Computed values

hybrid DFT (HSE06) gives the tin–vacancy complex (Sn(Ga)–V(N)) in gallium nitride (charge +1, spin 1/2, about C1 symmetry, nucleus: Ga with 3 N at 1.90 to 1.93 Å, 3.24 Å from the atom with the most spin) a C_Q(⁶⁹Ga) of 58.8 MHz, a η_EFG of 0.23, a N↑ − N↓ in the atom's Voronoi cell of 0.139 electrons, a PAW-sphere s spin population of the atom of 0.021 electrons, a N_p↑ − N_p↓ in the atom's PAW sphere of 0.043 electrons and an integrated d spin density inside the atomic PAW sphere of 0.006 electrons.